Ba2Sb2O2Se3 (C2/m) / r²SCAN+rVV10 / mean atomic volume: 25.7 Å³ per atom
Y3O4Br (Cmcm) / r2SCAN / mean atomic volume: 17.3 Å³ per atom